| compound | space group | case | theory | remark | result |
|---|---|---|---|---|---|
| PdNiCuIn2 | P3m1 | neutral Pd interstitial, 30-atom cell, from the pure elements | MS0 | doubtful: it includes the strain energy of another functional's geometry | formation energy -1.66 eV |
| AlCuPtY3Mg3 | P3 | neutral platinum self-interstitial (Pt_i), 27-atom cell, chemical potentials of the pure elements | OFR2 | doubtful: it includes the strain energy of another functional's geometry | formation energy -1.19 eV |
| CaPtGa2 | Cmcm | (001) surface, 3.5 Å film | r²SCAN | - | electron work function 3.60 eV |
| YGeS (100) surface | P4/nmm | 11.2 Å thick film | r²SCAN+D3(BJ) | - | γ_surf 1.39 J m-2 |